Crystal, Space group, Theory, "Near-Fermi-level density of states (DOS, window half-width ≈ 0.4 eV) [states/eV per atom]"
Ti₂CSn MAX phase, P6₃/mmc, AM05, 0.473